First-principles data

low-density a-InGaZnO4 (5.24 g/cm³) with interstitial H, S7 (168-atom structural model) by HSE (remark: a learned potential made the glass; not checked against measurements; the RPA puts such levels lower in energy) => (+1/-1) CTL below the CBM (minimum-energy site for each charge, hydridic H only at -1) -0.71 eV, E_C − ε(+1/-1) with each charge state at its lowest-energy site -0.10 eV